DFT results

ωB97X-D3(BJ) gives gaseous AlBr3(CO)⁻ (doublet, anion of: tribromo(carbonyl)aluminium) a minimum Al–Br distance between central atom and ligand of 2.310 Å, a longest Al–Br distance from the central atom to a ligand of 2.321 Å, an Al–C distance of 2.020 Å, a smallest angle between two Al–Br bonds at the same Al atom of 109 °, a maximum Br-Al-Br angle of 111 ° and a smallest Br–Al–C valence angle of 105 °. PBE0-D3(BJ) gives gaseous [AlBr3]2 a shortest Al-Br bond length (center to ligand) of 2.235 Å, a r_max(Al–Br), central atom to ligand of 2.429 Å, an intrinsic atomic orbital charge on the central Al of 0.72 e, a central-atom Al charge from Bader charge analysis of 2.34 e and a distance between the two central atoms of 3.317 Å.